Simulation summary

tetragonal ordered Hg₀.₇₅Zn₀.₂₅Te [I4̄2m, tetragonal] | r2SCAN+rVV10 | elongation of the Wulff polyhedron 1 | flatness of the Wulff polyhedron 1.19 | dominant facet family's share of the equilibrium crystal shape (ECS) area 50 % | mean specific surface energy of the Wulff polyhedron 0.29 J m⁻² | formation energy of a 5 nm nanoparticle -0.174 eV per atom | sphericity of the Wulff shape 0.91
orthorhombic RbGa₃O₅ [P2₁2₁2₁, orthorhombic] | r²SCAN | theoretical density 4.64 g/cm³ | energy above the convex hull of competing phases 27 meV/atom | atomization energy per atom 4.64 eV per atom
tetragonal ordered Hg₀.₄Cd₀.₆Se₀.₂S₀.₈ [I4̄m2, tetragonal] | r2SCAN+rVV10 | ΔHf -0.6 eV per atom
rhombohedral YAgO₂ [R3̄m, rhombohedral] | r²SCAN | theoretical density 6.67 g/cm³ | energy above the convex hull of competing phases 136 meV/atom | atomization energy per atom 5.51 eV per atom